reaction Al(CH3)2Cl* → Al(CH3)Cl* + CH3* on Al/Sc-terminated Al3Sc(111) precovered with 2.5 (MeCp) per nm², 2.03 nm² cell by rev-vdW-DF2 (remark: the surface itself rearranges; the layer rearranges into a higher form than its reference, and a lower one may exist; may include a further rebuilding of the surface) → Al-C bond length in the transition state (breaking bond) 2.40 angstrom, abs(ν<sub>imag</sub>) at the TS, rigid slab 182 cm^-1, net Bader charge on the adsorbate in the activated complex -1.08 e, zero-point energy contribution to the forward activation barrier -0.03 eV
Er-doped monoclinic Hf<sub>0.5</sub>Zr<sub>0.5</sub>O<sub>2</sub> (P21/c) with Er on 6.25% of cation sites and charge-compensating vacancies on 1.56% of O sites, clamped to the polar phase's (001) plane at 0% biaxial strain, in its own lowest orientation, one quasi-random Hf15Zr15Er2O63 cell by r2SCAN+rVV10 → mean Bader charge on Er atoms 2.21 e, mean Bader charge on Hf atoms 2.71 e
amorphous GaZnO_x (Ga/Zn = 2/1), Ga atom (bonded to 4 O at 1.79 to 1.91 Å) (the higher in coupling of 2 such), defect-free, quenched sample 7 by r2SCAN (remark: such values missed their lab check; a learned potential made the glass) → C_Q (e²qQ/h) of ⁷¹Ga 19.3 MHz, EFG asymmetry parameter η 0.71
rhodium silicide in Pnma, migration of the manganese interstitial, axes b < a < c by PBEsol on r2SCAN geometries (remark: not checked against measurements) → E<sub>m</sub> along [010] 1.14 eV, migration barrier within the (100) plane 1.30 eV, migration barrier in all three dimensions 1.91 eV, transition-state solution energy of Mn, highest saddle, vs. elemental bulk Mn 3.95 eV
W on Ga's site with added H near the interface of amorphous SiO2 on β-Ga2O3(-201), 2.6 Å into the β-Ga2O3 from interface 1 by r2SCAN (remark: one site in one model; not checked against measurements) → (+4/+3) defect level above E<sub>V</sub> of β-Ga<sub>2</sub>O<sub>3</sub> 0.71 eV, (+3/+2) defect level above E<sub>V</sub> of β-Ga<sub>2</sub>O<sub>3</sub> 1.94 eV
Ru(0001), with a quarter layer of O in hcp hollows (2×2), band of the antisymmetric C-H stretch of CH3 bonded to three Ru (one mode per cell) at the reacting site after the step AlMe3 → AlMe2* + Me*, 1.0 nm² cell by r2SCAN+rVV10 (remark: such values missed their lab check in r2SCAN+rVV10; the product may have lower forms) → harmonic normal-mode frequency 3059 cm^-1, anharmonic vibrational frequency in the Morse approximation 2926 cm^-1, harmonic freq. (deuterated, H → D) 2263 cm^-1
dimerized Si(100)-(2×1) with one terminal Si-F bond per dimer atom, etch step (*Si)2(*SiF)SiF + CF3(g) → (*Si)(*SiF)SiF(CF3) + *Si• (CF3• breaking the Si-Si back bond), 1.18 nm² cell by r2SCAN+rVV10 (remark: so low a frequency is only rough) → lower bound for the imaginary wavenumber at the transition state 162 cm^-1
amorphous In-Ga-Zn-O (In:Ga:Zn = 1:3:2), O atom (bonded to 2 Ga and 1 Zn; 2.04 Å from the defect) at interstitial H (charge +1; as a hydroxyl; nearest metals Ga at 2.3 Å, Ga at 2.4 Å, Zn at 2.5 Å, Zn at 2.9 Å and Ga at 3.1 Å) by HSE06 on r2SCAN geometries (remark: such values missed their lab check; a learned potential made the glass; includes a lasting rearrangement of the glass) → ¹⁷O quadrupolar coupling constant C_Q 4.87 MHz
Ni(CH<sub>2</sub>CHCH<sub>2</sub>)<sub>2</sub>* on Ni/Si-terminated NiSi(111) precovered with 7.8 Ni*/nm², 1.16 nm² cell by rev-vdW-DF2 (remark: an adsorbed state may be short-lived) → q<sub>ads</sub> (Bader) -0.57 e, work function shift upon adsorption -0.79 eV, top harmonic vibrational frequency of the adsorbed species 3059 cm^-1
amorphous In-Ga-Zn-O (In:Ga:Zn = 3:1:2), O atom (neighbours Zn at 1.94 Å (which has 4 O), In at 2.16 Å (6 O), In at 2.33 Å (6 O), In at 2.34 Å (5 O)), defect-free, quenched sample 7, 1 eV broadening, energy scale calibrated to ZnO's measured peak by LAK with a full core hole on r2SCAN geometries (remark: not checked against measurements; a learned potential made the glass) → X-ray absorption cross-section σ at O K-edge peak 1 of 2 0.93 Mb, σ<sub>peak</sub> (O K-edge, 2nd of 2 peaks) 0.85 Mb
H/Ge(001)-(2×1), reaction GeH4(g) + H* → GeH3* + H2(g) (exchange with a surface group; the molecule's Ge atom gives one of its own H atoms to the leaving group, and takes the surface's) at a surface Sn atom next to Ge, 2.56 nm² cell by transition-state theory on HSE06-D3(BJ)//r2SCAN+rVV10 (remark: not checked against measurements) → decadic logarithm of the rate per available site in 1/s, from the gas phase over the barrier, at 1 Torr and 300 °C -11.4, decadic logarithm of the rate per available site in 1/s, from the gas phase over the barrier, at 1 Torr and 400 °C -8.9, decadic logarithm of the rate per available site in 1/s, from the gas phase over the barrier, at 1 Torr and 500 °C -7.1, log10 k<sub>ads</sub>→TS (k in s⁻¹) at 300 °C -4.6, log10 k<sub>ads</sub>→TS (k in s⁻¹) at 400 °C -1.9, log10 k<sub>ads</sub>→TS (k in s⁻¹) at 500 °C 0.1
the aqueous oxidation of the Si-Ge bond of SiH2(GeH3)-GeH3 (a cluster model of SiGe) by H2O2, 6 further explicit waters, etchant at 1 mol/L, multistep oxidation by PBE0-D3(BJ)/SMD//B3LYP-D4 (remark: this method missed its lab check; the change with temperature is unreliable; ωB97M-V's barriers for Ge and SiGe are far above those from measured etch rates) → base-10 logarithm of the per-bond Eyring rate in s⁻¹ at 80 °C and an etchant concentration of 1 mol L⁻¹ -4.8
low-density a-InGaZnO<sub>4</sub> model with ρ = 4.75 g·cm⁻³, H atom (neighbours Ga at 1.56 Å (which has 3 O); nearest O at 2.77 and 2.97 Å) at an O vacancy holding one H (charge 0; as H on metal; the missing O was bonded to 1 Ga and 2 Zn; nearest metals Ga at 1.7 Å, Zn at 2.8 Å, Zn at 2.8 Å, In at 3.0 Å and In at 3.6 Å) by HSE06 on r2SCAN geometries (remark: a learned potential made the glass; this form is never the stable one in HSE06) → spin-up minus spin-down s-electron count in the atomic PAW sphere 0.003 electrons
rutile (titanium dioxide), technetium on the titanium site (Tc<sub>Ti</sub>), charge -2, spin 3/2, about Cs symmetry, nucleus: Tc with 6 O at 1.97 to 2.06 Å, part of the defect and with the most spin by r2SCAN on HSE06 geometries (remark: not checked against measurements; this charge is never the stable one) → C<sub>Q</sub>(⁹⁹Tc) -10.3 MHz
α-quartz SiO<sub>2</sub>(0001) slab terminated with 9.7 fluorine atoms per nm², etch step (*O)SiF3 + ClF3(g) → *OClF2 + SiF4(g) (ClF3 breaking the last Si-O back bond; once the site has reacted with 1 HF), 1.44 nm² cell by HSE06-D3(BJ)//r2SCAN+rVV10 (remark: not checked against measurements) → E<sub>ads</sub> of the reactant (negative if bound) -0.19 eV, reaction energy from separated reactants to separated products 0.07 eV, net energy change from separated reactants to separated products at the best site located -0.12 eV, reaction energy before product desorption (relative to isolated reactants) -0.11 eV
gas-phase conversion of TaI<sub>5</sub> to Ta(SiCl<sub>3</sub>)I<sub>4</sub> via silylation by Si<sub>2</sub>Cl<sub>6</sub> with release of SiCl<sub>3</sub>I by ωB97M-V//ωB97X-D3(BJ) (remark: not checked against measurements; an atom bridges the metal and another atom in the product) → H(products) − H(reactants) at 298 K 19.7 kJ mol⁻¹, molar Gibbs energy change on reaction at 100 °C and a pressure of 1 bar 17.5 kJ mol⁻¹, molar Gibbs energy change on reaction at 200 °C and a pressure of 1 bar 16.4 kJ mol⁻¹, molar Gibbs energy change on reaction at 300 °C and a pressure of 1 bar 15.2 kJ mol⁻¹, molar Gibbs energy change on reaction at 400 °C and a pressure of 1 bar 13.9 kJ mol⁻¹
amorphous In-Ga-Zn-O (In:Ga:Zn = 4:1:1), O atom (bonded to 1 In, 1 Ga and 2 Zn at 1.90 to 2.14 Å), defect-free, quenched sample 7 by HSE06 on r2SCAN geometries (remark: such values missed their lab check; a learned potential made the glass) → ¹⁷O quadrupolar coupling constant C_Q 3.11 MHz
CH3 adsorbed on Al-terminated Al3Ti(110) precovered with 3.6 N(CH3)2 per nm², 1.4 nm² cell by rev-vdW-DF2 → q<sub>ads</sub> (Bader) -0.74 e, work function shift upon adsorption 0.12 eV, top harmonic vibrational frequency of the adsorbed species 2995 cm^-1
amorphous In-Ga-Zn-O (In:Ga:Zn = 2:3:1), Ga atom (bonded to 4 O; 3.92 Å from the defect) at interstitial H (charge -1; as a hydroxyl; nearest metals In at 2.6 Å, In at 2.7 Å, In at 2.7 Å, In at 2.8 Å and In at 2.9 Å) by r2SCAN (remark: not checked against measurements; a learned potential made the glass; it may ionize in a larger cell; metals trap two of the electrons, and in HSE06 such forms are almost never as stable as charge +1; includes a lasting rearrangement of the glass; without the cell's charged background, about 0.2 eV higher per unit of positive charge; with the core hole its sign may differ) → initial-state ΔBE(Ga 1s) vs. the Ga mean in the defect-free film -0.17 eV, defect-induced initial-state shift in the Ga 1s binding energy of the same atom -0.24 eV
amorphous InZnO_x (In/Zn = 1/3), O atom (bonded to 4 Zn; 4.00 Å from the defect) at an O vacancy (charge +2; the missing O was bonded to 4 Zn; nearest metals Zn at 1.5 Å, Zn at 1.9 Å, Zn at 2.8 Å, Zn at 2.9 Å and Zn at 3.0 Å) by r2SCAN (remark: such values missed their lab check; a learned potential made the glass; includes a lasting rearrangement of the glass) → ¹⁷O quadrupolar coupling constant C_Q -2.94 MHz, EFG asymmetry parameter η 0.88
clean Ti(0001) surface, surface Ti atom (bonded to 2 H and 9 Ti, and to C of the adsorbate; level with the adsorbate-free surface's top heavy atom) beside reacted SiMe2(NMe2)2 (split into C4H10NSi (on Ti), 2 × H (on Ti) and C2H6N (on Ti)), coverage 0.84 per nm² by r2SCAN+rVV10 (remark: other products may be lower) → minimum Ti–H bond length 1.93 angstrom, max. Ti-H bond distance 2.10 angstrom, minimum Ti–Ti bond length 2.74 angstrom, max. Ti-Ti bond distance 3.07 angstrom, Ti–C bond length to the adsorbate 2.27 angstrom
beta-silicon nitride in P6<sub>3</sub>/m, sulfur on the nitrogen site (S<sub>N</sub>), charge -3, C1 but nearly Cs symmetry by PBEsol at r2SCAN's lattice → ⟨d(S–Si)⟩ over 2 Si neighbors of the defect S 2.258 angstrom
Al(EtCp)I adsorbed on Al-terminated NiAl(100) by r2SCAN+rVV10//rev-vdW-DF2 (remark: the same calculation in rev-vdW-DF2 missed its lab check; an adsorbate's ring lies on the surface, and has nearly left its metal) → formation energy relative to Al(s), CH<sub>4</sub>(g), HI(g) and H<sub>2</sub>(g) 4.18 eV
baddeleyite (zirconia), nitrogen on the oxygen site paired with nitrogen on the oxygen site (N<sub>O</sub>–N<sub>O</sub>), charge +1, spin 1/2, on the O site with 3 Zr at a mean 2.09 Å and the O site with 3 Zr at a mean 2.09 Å, about C1 symmetry, nucleus: O with 4 Zr at 2.16 to 2.28 Å, 5.09 Å from the atom with the most spin by r2SCAN on HSE06 geometries (remark: in a test radical the isotropic part was over 25% off the all-electron value) → ¹⁷O isotropic hyperfine coupling constant -6.40 MHz, anisotropic ¹⁷O hyperfine coupling constant b (A∥ = a + 2b) -1.26 MHz
a single Zn adatom at a B step (with a triangular microfacet) of Au(111) by transition-state theory on PBEsol with r2SCAN+rVV10's prefactor (remark: the same calculation in r2SCAN+rVV10 missed its lab check on barriers; only a scale, as the barrier is under 3 kT) → rate constant k(250 °C) per path for terrace hops 1.4e+11 s⁻¹, rate constant k(400 °C) per path for terrace hops 2.5e+11 s⁻¹
amorphous In-Ga oxide (In:Ga = 3:1), In atom (bonded to 6 O; 3.86 Å from the defect) at an O vacancy with one H 2.3 Å away (charge -1; as H on metal; the missing O was bonded to 3 In; the metals nearest to the vacant site are In at 1.3 Å, In at 2.0 Å, In at 2.5 Å, In at 3.7 Å and In at 3.8 Å) by r2SCAN (remark: such values missed their lab check, which had only other elements; a learned potential made the glass; the structure isn't a minimum in HSE06; it may ionize in a larger cell; metals trap two of the electrons, and in HSE06 such forms are almost never as stable as charge +1) → ¹¹⁵In NMR quadrupolar coupling parameter C_Q 134 MHz, EFG asymmetry parameter η 0.51
amorphous In2O3, In atom (bonded to 5 O; to 6 O without the defect; 2.52 Å from the defect) at an O vacancy (charge +2; the missing O was bonded to 4 In; nearest metals In at 2.5 Å, In at 2.5 Å, In at 2.5 Å, In at 2.7 Å and In at 3.5 Å) by LAK on r2SCAN geometries (remark: such values missed their lab check, which had only other elements; a learned potential made the glass) → ¹¹⁵In NMR quadrupolar coupling parameter C_Q -273 MHz
an extra Si atom in amorphous W64B20N16, relaxed from the largest voids, mean over sites by r2SCAN (remark: a learned potential made the glass) → QTAIM charge of Si at the equilibrium position 0.56 e, Bader atomic volume of Si in the relaxed resting position 11.1 Å3, magnetic moment of Si at rest (not at a saddle point) 0 μB, shortest interatomic distance from Si after relaxation 1.96 angstrom
bare Al(111) surface, ordered monolayer of the thiol C18H38S (R-SH → RS* + ½ H2, R = octadecyl), 4.84 molecules per nm², 1 per cell by rev-vdW-DF2 (remark: not checked against measurements) → work function of the bare surface 4.32 eV
amorphous GaZnO_x (Ga/Zn = 5/1), O atom (bonded to 3 Ga and 1 Zn; 2.51 Å from the defect) at an O vacancy (charge 0; the missing O was bonded to 3 Ga and 1 Zn; nearest metals Ga at 1.6 Å, Ga at 1.8 Å, Ga at 2.1 Å, Zn at 2.7 Å and Ga at 3.5 Å) by r2SCAN (remark: such values missed their lab check; a learned potential made the glass) → ¹⁷O quadrupolar coupling constant C_Q 1.80 MHz, EFG asymmetry parameter η 0.49
hydroxylated m-HfO<sub>2</sub>(-111) with terminal and bridging OH coverages of 2.3 and 2.3 nm⁻², C atom (in C4H11O3Si; bonded to 2 H, O and C; one of 2 alike) of the adsorbed product of the step O-Si(OEt)3* + H2O → O-Si(OH)(OEt)2* + EtOH (earlier: Si(OEt)4 binds at O-H and loses OEt as EtOH), coverage 0.76 per nm² by HSE06 ΔSCF on r2SCAN+rVV10 geometries (remark: not checked against measurements; the product may have lower forms) → C 1s binding energy shift relative to gas-phase Si(OC2H5)4 (C bonded to 2 H, O and C) -0.76 eV
ordered Hf<sub>0.5</sub>Zr<sub>0.5</sub>O<sub>2</sub> in Pc, titanium on the hafnium site (Ti<sub>Hf</sub>), net spin 2 μB at charge +2 and 1 μB at charge +1 by HSE06 (remark: the same atoms are lower as another defect; the host itself traps this carrier about as well) → double donor level (+/2+) above E<sub>v</sub> 0.44 eV, double donor level (+/2+) below E<sub>c</sub> 5.18 eV